Compound	Space group	Functional	Result	experiment
LiAlO2 (lithium aluminate)	P6_3mc	DFT-HSE06	formation enthalpy -2.8 eV/atom	LiAlO2 (phase not stated): formation enthalpy = -1189.6 kJ/mol, or -3.0823 eV/atom (298 K)
half-Heusler YPdSb	F-43m	DFT-HSE06	calculated lowest direct bandgap 1.35 eV	-